With r2SCAN+D4, we obtain for Ga2PSCl [P3m1] a net magnetic moment of 0.0 μB per atom.